DFT results

Task: estimate the r²SCAN result for the (001) surface of AuCuSeS3 in P21/m (15.3 Å film).
Answer: calculated band gap 0.55 eV

Task: estimate the HISS result for Se_{Te} in Li2 Mn1 O6 Te1 in R3 (1/4 substitution).
Answer: calculated widest gap near the Fermi level 3.085 eV, calculated gap between filled and empty levels 3.085 eV, net spin moment of the cell 12 μB and largest spin moment on one atom 2.784 μB

Task: estimate the PET-OMAD-S (machine-learned potential) result for ordered Ag2HgSnSe0.5S1.5Te2 in Cm.
Answer: volume 28.6 Å³ per atom

Task: estimate the r2SCAN+rVV10 result for the (110) surface of Ca1 Sc4 Zn5 in P4/mmm (thickness t = 9.5 Å).
Answer: work function 3.75 eV